DFT results

Formula & Case & Method & Remark & Shift on doping of the fourth-lowest level into which the valence band edge splits [eV] & Spectral weight of the fourth-lowest level into which the valence band edge splits [%] \\
\hline
4H-SiC (P63mc) with Te on 2.78% of the C sites (1.3×10²¹ cm⁻³) & periodic array of neutral dopants, site beside 4 Si (hexagonal), at the undoped r2SCAN lattice, site symmetry m, no spin-orbit coupling & TASK on r2SCAN geometries & not checked against measurements; another form is close in energy, and other methods may prefer it; the valence band edge is ill-defined & 0.529 & 20 \\